First-principles data

M06-SX gives NaLi2CrO4 (I-42m, no. 121) (remark: doubtful) a computed widest gap near the Fermi level of 2.821 eV.

PET-OMAD-S (machine-learned potential) predicts that the (11-20) surface of SrCaRhGa (R3m) (8.5 Å film) has a surface energy of 0.69 J/m².

SCAN+rVV10 predicts that the (100) surface plane of Be2SnSiP4 (I-4, no. 82) (13.1 Å thick film) has an electron affinity of 5.11 eV.

DFT (r2SCAN) gives Zr2Rh2In (P4/mbm) a density of states within about 0.2 eV of the Fermi level of 0.596 states/eV per atom.

DFT (PBEsol) predicts that Ti2Mn3PdCd2 (Fmmm, no. 69) (remark: doubtful) has a mean distance from Pd to its 12 nearest neighbours of 2.771 Å.

hybrid DFT (HSE06) predicts that a slab model of the (001) surface of NbGaF6 (thickness t ≈ 13 Å (ordered-cell indices), Cl substitution at the outermost F sites) has a computed band gap of 3.75 eV.

r²SCAN+SOC gives CaLa2CoBi (P2/m, no. 10) a density of states within about 0.4 eV of the Fermi level of 0.548 states/eV per atom.

DFT (PBEsol) gives Cr2Co3Ni3 (Fmmm, no. 69) (remark: doubtful) a volume of 10.5 Å³ per atom.

DFT (r2SCAN) predicts that a slab model of the (100) surface of ScZrIn (slab thickness of about 8 Å) has a density of states within about 0.2 eV of the Fermi level of 1.004 states/eV per atom.

DFT (r2SCAN) predicts that substitutional Ge on the P site (site 4 of 4) in In2GaBP4 (Pm, no. 6) (1/16 substitution) has a substitution energy of 0.51 eV.

DFT (PBEsol) predicts that In substituting for Ti in delta′-Ti2N (I41/amd) (1 in 20) has a substitution energy of 3.54 eV.

vdW-DF3-opt1 gives a neutral As antisite on the Al site (site 1 of 2) in Ga3Al4As7 (Imm2, no. 44) (28 atoms/cell) a computed widest gap near the Fermi level of 0.401 eV and a computed gap between filled and empty levels of 0.401 eV.

r²SCAN+rVV10 gives substitutional Pb on the Sn site in Sr2SnO4 (distrontium stannate) (P4_2/ncm, no. 138) (1/4 substitution) a substitution energy of 3.13 eV.

DFT (PBEsol) gives AuCuGa2O4 (P-6m2, no. 187) an elastic constant C33 of 476.0 GPa, an elastic constant C44 of 29.75 GPa, a Poisson's ratio (Hill average) of 0.343, a longitudinal speed of sound in a polycrystal of 5.473 km/s, a transverse speed of sound in a polycrystal of 2.679 km/s and an elastic Debye temperature of 397.6 K.

DFT (r2SCAN) gives the (001) surface of SrZnGa2 (Cmcm) (10.1 Å film) a work function of 4.03 eV.

hybrid DFT (HSE06) predicts that Hf substituting for Zr in Zr2V3Ru (P63/mmc) (1 in 12) has a density of states within about 0.4 eV of the Fermi level of 0.666 states/eV per atom.

DFT (PBEsol) gives BeO2 (beryllium peroxide) (Pa-3, no. 205) a longitudinal speed of sound in a polycrystal of 11.22 km/s, a transverse speed of sound in a polycrystal of 6.962 km/s and an elastic Debye temperature of 1224 K.

DFT (PBEsol) gives MgInVCl6 (P312, no. 149) a density of states within about 0.2 eV of the Fermi level of 0.703 states/eV per atom, a spin polarisation near the Fermi level of 100 %, a shear modulus (Hill average) of 9.44 GPa, a Young's modulus (Hill average) of 24.36 GPa, an elastic constant C11 of 47.04 GPa and an elastic constant C12 of 20.29 GPa.

SevenNet-l3i5 (machine-learned potential) gives the (110) surface plane of full-Heusler MnFe2Ge (4.0 Å thick film) a surface energy of 1.57 J/m².

PET-OMat-S (machine-learned potential) predicts that Co6Ge2Si (P-62m, no. 189) has a bulk modulus of 178 GPa.

PET-OMAD-S (machine-learned potential) gives a neutral Zn-on-Zr antisite in Zr2Zn3 (P4/mbm) (30-atom cell, Zr-rich) a formation energy of 1.52 eV.

hybrid DFT (HSE06) predicts that substitutional N on the O site in Cs4RhO4 (I4/m, no. 87) (1/16 substitution) (remark: not the ground state) has a substitution energy of 4.12 eV.

hybrid DFT (HSE06) gives Ca2CuO3 (dicalcium cuprate) (Immm, no. 71) a density of states within about 0.4 eV of the Fermi level of 0.089 states/eV per atom.

HISS gives the (10-11) surface plane of Mn3Ge (P6_3/mmc, no. 194) (9.0 Å thick film) (remark: doubtful) a work function of 3.65 eV.